Ti<sub>2</sub>Fe<sub>3</sub>Ge<sub>2</sub> (R3m, #160), neutral Ge self-interstitial, supercell of 28 atoms; PBEsol+DMFT; largest long-lived d-shell local moment in the paramagnetic state 0.409 Bohr magnetons; largest instantaneous d-electron local moment 1.715 Bohr magnetons
B19 TiAu(100) surface (Pmma, #51), 9.2 Å thick film; PBEsol+DMFT; largest long-lived d-shell local moment in the paramagnetic state 0.809 Bohr magnetons; largest instantaneous d-electron local moment 1.820 Bohr magnetons; mass enhancement m*/m 1.650
MnFe5Ni4 (P4/mmm); PBEsol+DMFT; largest long-lived d-shell local moment in the paramagnetic state 2.161 Bohr magnetons; largest instantaneous d-electron local moment 2.775 Bohr magnetons
V2WMoS8 (P3m1), neutral S vacancy (site 6 of 8), 36-atom cell; PBEsol+DMFT; largest long-lived d-shell local moment in the paramagnetic state 0.485 Bohr magnetons; largest instantaneous d-electron local moment 1.809 Bohr magnetons
SrIr<sub>2</sub>Zn (R-3m, #166), Ni atom occupying an Ir lattice site, 1 out of 16; PBEsol+DMFT; largest long-lived d-shell local moment in the paramagnetic state 0.080 Bohr magnetons; largest instantaneous d-electron local moment 0.954 Bohr magnetons
Ru<sub>2</sub>Ag<sub>3</sub>Cu<sub>3</sub> (C2/m, #12); PBEsol+DMFT; largest long-lived d-shell local moment in the paramagnetic state 0.409 Bohr magnetons; largest instantaneous d-electron local moment 1.618 Bohr magnetons; mass enhancement m*/m 1.324
Y<sub>2</sub>MnGa<sub>3</sub> (P6<sub>3</sub>/mmc, #194); PBEsol+DMFT; largest long-lived d-shell local moment in the paramagnetic state 3.179 Bohr magnetons; largest instantaneous d-electron local moment 3.422 Bohr magnetons
Sr<sub>2</sub>MoAlO<sub>6</sub> (Fm-3m, #225); PBEsol+DMFT; largest long-lived d-shell local moment in the paramagnetic state 0.644 Bohr magnetons; largest instantaneous d-electron local moment 1.666 Bohr magnetons
CdCu<sub>2</sub>O<sub>3</sub> (P2/m, #10); PBEsol+DMFT; largest long-lived d-shell local moment in the paramagnetic state 0.797 Bohr magnetons; largest instantaneous d-electron local moment 0.923 Bohr magnetons
CrAl (P4/nmm, #129), neutral Al vacancy, supercell of 32 atoms; PBEsol+DMFT; largest long-lived d-shell local moment in the paramagnetic state 0.358 Bohr magnetons; largest instantaneous d-electron local moment 2.021 Bohr magnetons
A15 Mo<sub>3</sub>Pt (Pm-3n, #223); PBEsol+DMFT; largest long-lived d-shell local moment in the paramagnetic state 0.138 Bohr magnetons; largest instantaneous d-electron local moment 1.780 Bohr magnetons
Ru<sub>2</sub>CoNi (P-6m2, #187); PBEsol+DMFT; largest long-lived d-shell local moment in the paramagnetic state 0.479 Bohr magnetons; largest instantaneous d-electron local moment 1.604 Bohr magnetons
CrNbCN (R3m, #160); PBEsol+DMFT; largest long-lived d-shell local moment in the paramagnetic state 1.394 Bohr magnetons; largest instantaneous d-electron local moment 2.267 Bohr magnetons; mass enhancement m*/m 3.131
Y<sub>2</sub>FeCo<sub>3</sub> (P6<sub>3</sub>/mmc, #194); PBEsol+DMFT; largest long-lived d-shell local moment in the paramagnetic state 1.385 Bohr magnetons; largest instantaneous d-electron local moment 2.183 Bohr magnetons; mass enhancement m*/m 2.142
MnFe<sub>3</sub>PtNi<sub>3</sub> (Imm2, #44), Zn atom occupying a Ni lattice site (site 2 of 3), 16.7% Zn-doped; PBEsol+DMFT; largest long-lived d-shell local moment in the paramagnetic state 3.101 Bohr magnetons; largest instantaneous d-electron local moment 3.375 Bohr magnetons
TiCu<sub>2</sub>F<sub>8</sub> (P-3m1, #164); PBEsol+DMFT; largest long-lived d-shell local moment in the paramagnetic state 0.982 Bohr magnetons; largest instantaneous d-electron local moment 0.995 Bohr magnetons
NiBi<sub>2</sub>O<sub>6</sub> (Pnnm, #58); PBEsol+DMFT; largest long-lived d-shell local moment in the paramagnetic state 0.244 Bohr magnetons; largest instantaneous d-electron local moment 1.248 Bohr magnetons
MnCoO4 (Imma); PBEsol+DMFT; largest long-lived d-shell local moment in the paramagnetic state 2.916 Bohr magnetons; largest instantaneous d-electron local moment 3.137 Bohr magnetons
Cr<sub>2</sub>Se<sub>3</sub> (P-31c, #163), Ni atom occupying a Cr lattice site (site 2 of 3), 1 out of 16; PBEsol+DMFT; largest long-lived d-shell local moment in the paramagnetic state 3.112 Bohr magnetons; largest instantaneous d-electron local moment 3.362 Bohr magnetons
Tl<sub>2</sub>PdBr<sub>4</sub> (P4/mmm, #123), neutral Br vacancy, supercell of 28 atoms; PBEsol+DMFT; largest long-lived d-shell local moment in the paramagnetic state 0.760 Bohr magnetons; largest instantaneous d-electron local moment 0.903 Bohr magnetons
Fe2Nb2O7 (C2/m), (010) surface, 8.1 Å film; PBEsol+DMFT; largest long-lived d-shell local moment in the paramagnetic state 3.852 Bohr magnetons; largest instantaneous d-electron local moment 3.875 Bohr magnetons
VSe (Cmcm, #63); PBEsol+DMFT; largest long-lived d-shell local moment in the paramagnetic state 2.898 Bohr magnetons; largest instantaneous d-electron local moment 3.047 Bohr magnetons
CrGeO<sub>4</sub> (I4<sub>1</sub>md, #109); PBEsol+DMFT; largest long-lived d-shell local moment in the paramagnetic state 1.996 Bohr magnetons; largest instantaneous d-electron local moment 2.359 Bohr magnetons
BaRu<sub>2</sub>O<sub>8</sub>(110) surface (C2/m, #12), 4.7 Å thick film; PBEsol+DMFT; largest long-lived d-shell local moment in the paramagnetic state 0.552 Bohr magnetons; largest instantaneous d-electron local moment 1.720 Bohr magnetons; mass enhancement m*/m 1.465